We ran r²SCAN+rVV10 on a surface Si atom (bonded to H and Si, and to 2 O of the adsorbate; 0.4 Å above the adsorbate-free surface's top heavy atom) beside reacted O3 (split into O (on Si) and O2 (on Ge and Si)) on Si<sub>0.5</sub>Ge<sub>0.5</sub>(100)-(2×1) with the dangling bond of every dimer atom saturated by one H (areal coverage of 0.82 per square nanometer) (remark: one random arrangement of the alloy; other products may be lower) and found that its d_Si-H is 1.48 angstrom, its Si–Si bond length is 2.36 angstrom, its minimum substrate–adsorbate bond length d(Si–O) is 1.63 angstrom and its d<sub>max</sub>(Si–O) to the adsorbate is 1.67 angstrom.
We ran harmonic transition-state theory on r²SCAN+rVV10//rev-vdW-DF2 on the elementary step RhCl(CO)<sub>2</sub>* → RhCl(CO)* + CO* on Rh(111) at an O precoverage of 9.9 nm⁻² (supercell area of 1.01 nm²) (remark: the same calculation in rev-vdW-DF2 missed its lab check on clean surfaces' barriers; the layer rearranges into a higher form than its reference, and a lower one may exist; the search may have missed a lower arrangement of the layer; the barrier may be far too high, as the top wasn't joined to the reactant; no saddle, as the path falls straight to the products; the slab's lower magnetic state isn't used; may be too fast, as any rise to the separated fragments isn't counted) and found that its log10(k<sub>1</sub>/s⁻¹), forward step, T = 200 °C is 2.8, its log10(k<sub>1</sub>/s⁻¹), forward step, T = 300 °C is 4.4, its log10(k<sub>1</sub>/s⁻¹), forward step, T = 400 °C is 5.6 and its log10 of the reactive uptake coefficient at 300 °C, excluding site blocking by the layer is 0.0.